{"compound": "SnPbGe₃Si₃", "space_group": "Pm, no. 6", "system": "ε_biax = +2% in the (001) plane", "method": "r2SCAN meta-GGA", "V/N [Å³/atom]": 26}
{"compound": "ordered GaP₀.₂As₀.₈", "space_group": "I-4m2, no. 119", "system": "ε_biax = -1.6% in the (001) plane", "measured": "GaP0.2As0.8 (alloy, F-43m): band gap 1.67 eV (polycrystal, 1e+17 carriers per cm³, 300 K, direct, electroreflectance)", "method": "DD-RSH-CAM", "calculated smallest valence-to-conduction band gap at the same k-point [eV]": 1.706}
{"compound": "AgAlSe₂", "space_group": "P3m1, no. 156", "system": "+1.5% [1-100] uniaxial strain, lateral dimensions fixed", "method": "HSE06 hybrid DFT", "mean nearest-neighbour (NN) spacing [angstrom]": 2.553, "minimum distance from Se to its nearest neighbors [angstrom]": 2.522, "largest Se–ligand distance in the first coordination shell [angstrom]": 2.833}
{"compound": "Ge₂BiSbSe₅", "space_group": "R3m, no. 160", "method": "MVS", "calculated band gap Eg [eV]": 0.2}
{"compound": "Ba₂MgSeO₆", "space_group": "Fm-3m, no. 225", "method": "GGA-PBEsol", "remark": "doubtful: two programs disagree under PBEsol", "E_form [eV atom⁻¹]": -2.2}
{"compound": "La₄NiPt₃Bi₄", "space_group": "P-43m, no. 215", "method": "GGA-PBEsol", "V/N [Å³/atom]": 26}
{"compound": "CaHe2TiF6", "space_group": "Fm-3m", "system": "on the lattice of CaHe2ZrF6", "method": "DD-RSH-CAM", "calculated smallest valence-to-conduction band gap at the same k-point [eV]": 11.99}
{"compound": "SrMgAu₂Ga₂", "space_group": "P-3m1, no. 164", "method": "GGA-PBEsol", "electronic density of states near the Fermi level (within about 0.2 eV) [states/eV per atom]": 0.361, "shear modulus (VRH average) [GPa]": 32.24, "E_Hill [GPa]": 83.72, "elastic modulus C11 [GPa]": 146.8, "elastic modulus C12 [GPa]": 69.96, "elastic modulus C13 [GPa]": 32.32}
{"compound": "Co₄AlSi₃", "space_group": "Im-3m, no. 229", "method": "HSE06 hybrid DFT", "calculated band gap Eg [eV]": 0.0}
{"compound": "Zr₃SSeTe₄", "space_group": "P3m1, no. 156", "system": "ε_biax = -1% in the (0001) plane", "method": "GGA-PBEsol", "calculated band gap Eg [eV]": 0.0}
{"compound": "ScTaTi2P2", "space_group": "I4mm", "method": "optB88-vdW", "electronic density of states near the Fermi level (within about 0.2 eV) [states/eV per atom]": 0.515}
{"compound": "In2GaAs2Sb", "space_group": "P3m1", "system": "+1.6% uniaxial strain along [0001]", "method": "r2SCAN+SOC", "V/N [Å³/atom]": 29}
{"compound": "Fe₃RuSi₄", "space_group": "Im-3m, no. 229", "method": "GGA-PBEsol", "K0 [GPa]": 260}
{"compound": "zincblende BN", "system": "applied [110]–[001] shear of +3%", "method": "PBEsol+D3", "E(ε) − E(0) [meV per atom]": 7.674, "shear stress τ [GPa]": 13.93}
{"compound": "NiB", "space_group": "P6₃/mmc, no. 194", "measured": "NiB (Cmcm): band gap 0 eV (metallic, no gap)", "method": "HSE06 hybrid DFT", "calculated band gap Eg [eV]": 0.0}
{"compound": "CsRbSn₂O₃", "space_group": "R-3m, no. 166", "method": "GGA-PBEsol", "V/N [Å³/atom]": 24}
{"compound": "TiNbMo", "space_group": "Imma", "method": "SevenNet-0 (machine-learned potential)", "K0 [GPa]": 182}
{"compound": "SrLaAu₂P₂", "space_group": "P-3m1, no. 164", "system": "-2.4% strain applied along the [11-20] axis", "method": "GGA-PBEsol", "calculated band gap Eg [eV]": 0.0}
{"compound": "LuCd₂", "space_group": "P6/mmm, no. 191", "method": "GGA-PBEsol", "V/N [Å³/atom]": 22}
{"compound": "Zn₂SiGeN₄", "space_group": "Pc, no. 7", "method": "r2SCAN+D3(BJ)-ATM", "average electronic part of the relative permittivity": 5.102, "n∞ (orientational average)": 2.259}
{"compound": "Hf₂N₂Se", "space_group": "P6₃/mmc, no. 194", "method": "HSE06 hybrid DFT", "V/N [Å³/atom]": 15}
{"compound": "ScHfZnCd", "space_group": "P4mm, no. 99", "system": "using the ScHfZnIn cell parameters", "method": "rev-vdW-DF2", "calculated band gap Eg [eV]": 0.0}
{"compound": "InGa₃AlAs₂Sb₃", "space_group": "Cm, no. 8", "method": "r2SCAN meta-GGA", "remark": "without LO-TO splitting", "highest-frequency Γ mode without LO–TO splitting [cm⁻¹]": 327}
{"compound": "KSrCO₃F", "space_group": "P-6m2, no. 187", "system": "ε_biax = -3% in the (0001) plane", "method": "GGA-PBEsol", "remark": "without LO-TO splitting", "highest-frequency Γ mode without LO–TO splitting [cm⁻¹]": 1451}
{"compound": "K₂Pt₃Se₄", "space_group": "Fmmm, no. 69", "system": "using the Rb₂Pt₃Se₄ cell parameters", "method": "HSE06 hybrid DFT", "calculated smallest valence-to-conduction band gap at the same k-point [eV]": 2.100}
{"compound": "In₂SbPS₆", "space_group": "Pmn2₁, no. 31", "method": "r2SCAN meta-GGA", "remark": "without LO-TO splitting", "highest-frequency Γ mode without LO–TO splitting [cm⁻¹]": 491}
{"compound": "K₂GaCoO₄", "space_group": "Pm, no. 6", "method": "GGA-PBEsol", "shear modulus (VRH average) [GPa]": 16.23, "E_Hill [GPa]": 42.72, "highest Γ-point phonon frequency of the simulation cell [cm⁻¹]": 675.8, "maximum local spin moment [μB]": 1.547, "νH": 0.317, "longitudinal sound velocity vl (polycrystalline) [km/s]": 4.328}
{"compound": "SnI₂", "space_group": "P3m1, no. 156", "measured": "SnI2 (monoclinic, C2/m): density 5.21 g/cm³", "method": "r2SCAN+rVV10", "ρ [g/cm3]": 5.071, "mean nearest-neighbour (NN) spacing [angstrom]": 3.184, "a [angstrom]": 4.473, "length of lattice vector c [angstrom]": 21.12, "mean distance between the tin site and the 6 closest atoms [angstrom]": 3.184}
{"compound": "Sr₂ZrTiO₆", "space_group": "Pm, no. 6", "method": "GGA-PBEsol", "longitudinal sound velocity vl (polycrystalline) [km/s]": 5.498, "shear sound speed (polycrystalline) [km/s]": 2.830, "Debye temperature ΘD from the average sound velocity [K]": 365.4}
{"compound": "WS₂", "space_group": "R-3m, no. 166", "method": "r2SCAN+rVV10", "electronic density of states near the Fermi level (within about 0.2 eV) [states/eV per atom]": 0.360, "mean magnitude of the group velocity on the Fermi surface [10⁵ m/s]": 4.726}
{"compound": "Sr₂MnSnO₆", "space_group": "I4/m, no. 87", "system": "ε_biax = +1.2% in the (001) plane", "method": "PET-OMat-S (machine-learned potential)", "remark": "without LO-TO splitting", "highest-frequency Γ mode without LO–TO splitting [cm⁻¹]": 686}
{"compound": "YRu₂GeSi", "space_group": "I4mm, no. 107", "system": "+3% biaxial strain in (001), no Poisson relaxation", "method": "PET-OMat-S (machine-learned potential)", "E(ε) − E(0) [meV per atom]": 30.75, "mean in-plane stress σ∥ (positive = tensile) [GPa]": 8.935}